Computed values

According to r²SCAN, Cu2Cd Laves phase [P63/mmc] has a K0 of 118 GPa.
At the r²SCAN level, ScMo2 [P63/mmc] shows a K0 of 165 GPa.
According to r²SCAN, LaTaO4 [P2/c] has a K0 of 138 GPa.
According to r²SCAN, HfIrSn [F-43m] has a K0 of 159 GPa.
According to r²SCAN, MnAl2CrN4 [I-4] has a K0 of 189 GPa.
According to r2SCAN+rVV10, NdHf3S6 [Cmcm] has a K0 of 74 GPa.
According to r²SCAN, BaLaScZrO6 [Pc] has a K0 of 159 GPa.
At the r²SCAN level, Ba2SiSb4 [P-1] shows a K0 of 30 GPa.